Within PBE+D3(BJ), Ga₃InTe₄ (P3m1) is found to have a lowest ω_opt(Γ) (< 0 if imaginary) of 18.27 cm-1.
PtSi (Fm-3m) (at 12 GPa) was studied in DFT-LDA, where its density of electronic states g(E) within roughly 0.2 eV on either side of the Fermi level equals 0.382 states/eV per atom, its mean carrier speed at the Fermi energy equals 10.10 10⁵ m/s and its enthalpy relative to the Pnma phase equals 411.4 meV atom⁻¹.
A sheet of Sc2PCl2I (+1.5% biaxial strain in its plane) was studied in GGA-PBEsol, where its mean nearest-neighbour distance equals 2.579 Å, its thickness excluding van der Waals radii equals 8.546 Å, its shortest bond length from Cl to its first coordination sphere equals 2.522 Å and its longest Cl bond length in the first coordination shell equals 2.531 Å.
anti-K2NiF4-type Ca₄OSb₂ (+1.6% (001) biaxial strain) was studied in GLLB-SC, where its me* equals 0.27 m_e.